Computed values

Compound, Symmetry, System, Functional, Remark, Mean electron mass [m_e]
Cs2PbSnBrCl5, I4mm, -, PBEsol, -, 0.23
ordered Hf0.5Zr0.5Ge0.5Si0.5O4, I-4, -, PBE, -, 1.49
WMo2S3Se3, Cm, -, rev-vdW-DF2, doubtful, 0.58
BN (boron nitride), Fmm2, "sheet, number of layers: 2", LDA, -, 0.44
RbAgIn2Br8, P-1, -, r2SCAN, -, 0.41
Al3As2PO12, C2, -, PBEsol, -, 0.62
NaLaHf2O6, I-42m, -, PBEsol, doubtful, 1.24
ordered In0.25Ga0.75Se0.25S0.75, P3m1, -, LDA, -, 0.14